First-principles data

formula  case  functional  shortest Si–Co bond length between adsorbate and surface [Å]  shortest Si-Si bond length at the adsorbate/surface interface [Å]  maximum Cl-Si bond length within the adsorbate [Å]  d(Si–H) in the adsorbate [Å]
CO-precovered (3.6 nm⁻²), Si-terminated CoSi2(111) with adsorbed SiHCl2  cell cross-section 1.12 nm^2  rev-vdW-DF2  2.28  2.83  2.13  1.50